DFT results

- Pd-doped (10-11)[1-210] symmetric tilt GB in hcp Ru, most stable site, one solute atom per 0.66 nm²: r2SCAN meta-GGA shortest Pd–Ru interatomic distance involving the solute 2.64 angstrom, Bader charge of solute Pd -0.27 e, V_Voronoi of the Pd solute 14.6 Å3